Simulation summary

- tetragonal ordered Sn0.3Si0.7 (I-4m2, no. 119), uniaxially strained by +1.5% along [001]: r2SCAN meta-GGA cell length a 4.040 angstrom, lattice parameter c 29.58 angstrom, crystallographic density Dx 3.802 g/cc, mean nearest-neighbour (NN) spacing 2.474 angstrom, minimum first-shell coordination distance d_min of Si 2.407 angstrom, longest Si–neighbour distance in the first coordination sphere 2.567 angstrom
- orthorhombic ordered Al0.5Ga0.5BN2 (Amm2, no. 38), uniaxially strained by -2% along [001]: DFT (PBEsol) cell length a 2.823 angstrom, lattice constant b 5.639 angstrom, lattice parameter c 8.186 angstrom, crystallographic density Dx 4.444 g/cc, mean nearest-neighbour (NN) spacing 1.689 angstrom, minimum first-shell coordination distance d_min of Al 1.841 angstrom